{"formula": "pyrochlore Y2Zr2O7", "xc": "PBEsol", "electron effective mass [m0]": 0.70}
{"formula": "O3 S3 Sc4", "sg": "P2/m, no. 10", "case": "P = 12 GPa", "xc": "r²SCAN+D3(BJ)", "volume [Å³ per atom]": 14.0}
{"formula": "Co3 Ge2 Hf3 Si1", "sg": "P-62m, no. 189", "xc": "PET-OMat-S (machine-learned potential)", "stiffness matrix element C44 [GPa]": 113.2, "VRH Poisson's ratio": 0.293, "v_L (polycrystal) [km/s]": 5.036, "transverse sound velocity v_t of the polycrystalline aggregate [km/s]": 2.726, "Debye temperature from elastic constants [K]": 367.9}
{"formula": "O5 Ta2", "sg": "I4/mmm, no. 139", "xc": "PBE", "unit cell dimension a [Å]": 5.283, "c-axis length [Å]": 9.623, "density [g/cm³]": 5.464, "average nearest-neighbor distance ⟨d_NN⟩ [Å]": 1.919, "shortest interatomic distance involving Ta [Å]": 1.897, "experiment": "O5 Ta2 (orthorhombic): density = 8.02 g/cm³ (theoretical density)"}